the aluminum tantalum oxide AlTaO₄ [P2₁, monoclinic] was studied in r2SCAN meta-GGA, where its mean distance from Al to its 7 nearest neighbours equals 2.066 Å.